Computed values

Fe3Co2Ni5 (space group P2/m) by MACE-MPA-0 (machine-learned potential) => modulus of rigidity (Hill average) 99.26 GPa, VRH Young's modulus 255.7 GPa, Γ-point frequency of the computational cell's topmost phonon branch 265.0 cm^-1, Hill-averaged Poisson ratio 0.288, polycrystalline P-wave velocity 6.247 km/s, speed of sound (shear waves, polycrystal) 3.410 km/s
tetragonal Cu3Ag2 (space group No. 123) by MEAM (force field) => modulus of rigidity (Hill average) 49.95 GPa, VRH Young's modulus 133.0 GPa, C11 212.6 GPa, C12 82.97 GPa, C13 111.6 GPa, C33 149.8 GPa